diamond-cubic Ge, C-vacancy complex, at the measured lattice, charge -3, spin 1/2, about Cs symmetry, nucleus: Ge with 4 Ge at 2.45 Å, 6.43 Å from the atom with the most spin, mean of 3 alike by PBEsol on HSE06 geometries (remark: the isotropic part lacks core polarization) -> ⁷³Ge isotropic HF parameter a -1.15 MHz, ⁷³Ge dipolar hyperfine constant T (A∥ = a_iso + 2T) -0.69 MHz